Nb3Ni5Sb5 [C2, No. 5], Nb_{i}[0], 26-atom cell, from the pure elements
functional: r2SCAN+rVV10
ΔEf: 0.98 eV

WB4 [P63/mmc, No. 194], V_{W}[0], 40-atom cell, W-rich
functional: r2SCAN
ΔEf: 6.00 eV

MgYIr4 [F-43m, No. 216], Mg_{Ir}[0], 24-atom cell, from the pure elements
functional: OFR2
remark: doubtful: it includes the strain energy of another functional's geometry
ΔEf: -0.04 eV

Cu3NbS3Se [R3m, No. 160], V_{S}[0], 32-atom cell, from the pure elements
functional: PBEsol
ΔEf: 4.03 eV

PtCuAl6 [P4/mmm, No. 123], Al_{Pt}[0], 32-atom cell, from the pure elements
functional: SevenNet-0 (machine-learned potential)
ΔEf: 2.87 eV

Zr8Al2C3N3 [P-3m1, No. 164], C_{N}[0] (site 1 of 2), 48-atom cell, from the pure elements
functional: PBEsol
ΔEf: 1.75 eV

HfCoSi [P4/nmm, No. 129], Si_{i}[0], 24-atom cell, from the pure elements
functional: PBEsol
ΔEf: 2.84 eV

PdIn2 [I4/mcm, No. 140], Pd_{i}[0], 24-atom cell, In-rich
functional: PET-MAD-S 1.6 (machine-learned potential)
ΔEf: 1.39 eV

Ti2RuAl3 [P63/mmc, No. 194], V_{Ti}[0], 36-atom cell, from the pure elements
functional: r2SCAN+SOC
ΔEf: 2.88 eV

TiV2 [Fd-3m, No. 227], Vac_{V}[0], 24-atom cell, Ti-rich
functional: WC
remark: doubtful: it includes the strain energy of another functional's geometry
ΔEf: 1.21 eV

Si5C3 [P3m1, No. 156], V_{Si}[0] (site 3 of 5), 32-atom cell, Si-rich
functional: rMS-RPBEl
remark: doubtful: it includes the strain energy of another functional's geometry
ΔEf: -2.26 eV

CaTi2Ir3 [P4/mmm, No. 123], V_{Ca}[0], 54-atom cell, from the pure elements
functional: PET-OMat-S (machine-learned potential)
ΔEf: 1.71 eV